Within DFT-r2SCAN, the (011) facet of CaTiN₂ [Pmmn] is found to have a surface energy of 1.35 J/m².